First-principles data

Within r2SCAN, Fe6IrSi (R-3m) is found to have a volume of 12.1 Å³/atom.

A sheet of BiSbTe3 (+4% uniaxial strain along a shortest lattice vector) was studied in MS2, where its ionization potential equals 5.23 eV.